DFT results

r2SCAN on HSE06 geometries gives Pd on Si's site next to interstitial H in diamond cubic Si (Fd-3m) (charge 0, spin 1/2, about C1 symmetry, nucleus: Si with 4 Si at 2.35 to 2.36 Å, 3.83 Å from the atom with the most spin) (remark: the isotropic part lacks core polarization) an isotropic HFCC of ²⁹Si of -22.4 MHz and a ²⁹Si anisotropic hyperfine parameter b (with A∥ = a + 2b) of -3.93 MHz.